With GGA-PBEsol, we obtain for a neutral Bi vacancy in Sr2HgPBi in P21/m (30-atom cell) (remark: doubtful: it relaxed to a cell whose proportions differ from the given one's by over 8%) a theoretical E_LUMO − E_HOMO of 0.000 eV.